First-principles data

[DFT-r2SCAN] Fe2 Ir1 Pd1 [P4/mmm], -0.8% biaxial strain in the (001) plane (remark: doubtful: the average over energy may be far from the value at the Fermi level itself, and can even change the other way): DOS within ~0.4 eV of EF = 0.546 states/eV per atom
[DFT-PBEsol] Li1 Sn1 Sr1 [P6_3/mmc], +1% biaxial strain in the (0001) plane (remark: doubtful): DOS within ~0.4 eV of EF = 0.215 states/eV per atom